DFT results

Nb7Li24AsO32 (space group R3m) | HSE06 | magnetic moment: 0.00 μB/atom
Na4BaGe2Si10B2O30 (space group P-1) | r²SCAN | magnetic moment: 0.00 μB/atom
PrH2I (space group R-3m) | r2SCAN+rVV10 (remark: 4f moments left out) | magnetic moment: 0.00 μB/atom
ordered GeSe0.25S0.75 (space group P-1) | r²SCAN | magnetic moment: 0.00 μB/atom